First-principles data

Calculations on the (100) surface of rutile GeO2 (P42/mnm) (11.1 Å film) with DFT (r2SCAN) yield an EA of 6.01 eV.
Calculations on Zr2VMnGe2 (P-4m2) with DFT-PBEsol (remark: doubtful) yield a density of states N(E) averaged over approximately EF ± 0.2 eV of 0.556 states/eV per atom, a spin polarization around the Fermi energy of 13.30 %, a VRH shear modulus G of 73.11 GPa, an E_VRH of 188.5 GPa, a C11 of 203.7 GPa and a C12 of 150.4 GPa.
With DFT-PBEsol, we obtain for RhPt(10-11) surface (R-3m) (d_slab = 7.0 Å) an electron work function of 5.48 eV.
Calculations on vanadium substituting for Mo in MoAl5 (P6_322) (1 out of 6) with MS-B86bl yield a density of states N(E) averaged over approximately EF ± 0.4 eV of 0.218 states/eV per atom.
Calculations on a neutral Pd vacancy defect (Vac(Pd)) (site 3 of 3) in Y2Pd4GaSn3 (P-4m2) (periodic cell with 30 atoms) with DFT (r2SCAN) yield a density of states N(E) averaged over approximately EF ± 0.4 eV of 0.506 states/eV per atom.
With DFT (LDA), we obtain for the (11-20) surface of Ru5Pt (P-6m2) (4.1 Å film) (remark: doubtful: it includes the strain energy of another functional's geometry) a γ_surf of 3.69 J/m2.
Calculations on a neutral In-on-P antisite (In(P)) (site 4 of 4) in In7P4As2Sb (Cm) (periodic cell with 42 atoms) with DFT (r2SCAN) (remark: doubtful: the moment doesn't fit the electron count, so bands are partly filled on this k-mesh) yield a total magnetic moment per cell of 1.75 μB and a maximum site-projected spin moment of 0.210 μB.
With DFT-PBEsol, we obtain for Cd substituting for Ga (Cd(Ga)) (site 5 of 6) in InGa6As6Sb (Cm) (1 out of 18) a calculated HOMO-LUMO energy gap ΔEHL of 0.000 eV.